First-principles data

OH-terminated m-HfO2(001) (7.6 bridging OH nm⁻²), surface O atom (bonded to H and 2 Hf; donating an H bond to O; 0.3 Å below the adsorbate-free surface's top heavy atom) beside the adsorbed product of the step O-H* + (O)2HfCl2* → (O)3HfCl* + HCl (earlier: HfCl4 binds at O-H and loses Cl as HCl, then the grafted group loses Cl as HCl to another O-H), adsorbed at a surface density of 0.95 × 10¹⁴ per cm²; PBEsol ΔSCF on r2SCAN+rVV10 geometries (remark: its lab check passed, but had no case like this; the product may have lower forms); binding energy E_b of the oxygen 1s level with respect to the vacuum level of the surface without adsorbates (calibrated to one measured line): 536.23 eV; oxygen 1s core-electron binding energy shift (ΔCEBE) from the same level in the substrate: 0.83 eV
amorphous SiO2 bearing 4.1 OH groups per square nanometer, O atom (in C2H7O2Si; bonded to C and Si; accepting an H bond from O) of the adsorbed product of the step O-SiMe(OMe)2* + H2O → O-SiMe(OH)(OMe)* + MeOH (earlier: SiMe(OMe)3 binds at O-H and loses OMe as MeOH), adsorbed at a surface density of 0.69 × 10¹⁴ per cm²; PBEsol ΔSCF on r2SCAN+rVV10 geometries (remark: its lab check passed, but had no case like this; one small patch, and a learned potential made the glass; the surface is metastable, as it has a lower form; the product may have lower forms); binding energy E_b of the oxygen 1s level with respect to the vacuum level of the surface without adsorbates (calibrated to one measured line): 538.31 eV; oxygen 1s core-electron binding energy shift (ΔCEBE) from the same level in the substrate: 0.15 eV